Calculated properties

1. perovskite-phase BaTiO₃ with Zr occupying 3 of the Ti sites in 8 formula units, one fully relaxed SQS supercell, Cm symmetry, a_pc ≤ b_pc ≤ c_pc: PBEsol on r2SCAN+rVV10 geometries (remark: this method missed its lab check) optical dielectric constant along the a axis 5.49, ε_∞ (E ∥ b) 5.35, optical dielectric constant along the c axis 5.35
2. gas-phase reaction PCl2 → PCl + Cl: a collision-limit estimate on CCSD(T)//PBE0-D3(BJ) (remark: not checked against measurements) log10 k_∞ (s⁻¹), upper bound, 200 °C -18.5, log10 k_∞ (s⁻¹), upper bound, 300 °C -12.5, log10 k_∞ (s⁻¹), upper bound, 400 °C -8.3
3. titanium disilicide [#70], paired Ti and Si vacancies, cell axes in order of increasing length a, b, c: r²SCAN (remark: this method missed its lab check on diffusion in compounds; a lower path may exist) migration barrier along the a axis 1.59 eV, E_a for diffusion ∥ a, including the formation energy, stoichiometric material at 300 °C 6.12 eV, E_m along b 1.59 eV, total diffusion barrier along the b axis including defect formation, at stoichiometry and 300 °C 6.12 eV, activation energy for migration along [001] 1.59 eV, c-axis diffusion activation energy Q, E_f + E_m, stoichiometric composition at 300 °C 6.12 eV
4. polar orthorhombic (Pca21) ZrO2 with Ti on 18.8% of the cation sites, stress-free, one quasi-random Zr26Ti6O64 cell, single domain, axis 1 the long one and 3 along the polarization as counted from fluorite: GGA-PBEsol (remark: not checked against measurements) stiffness coefficient C44 70 GPa, stiffness coefficient C55 54 GPa, stiffness coefficient C66 104 GPa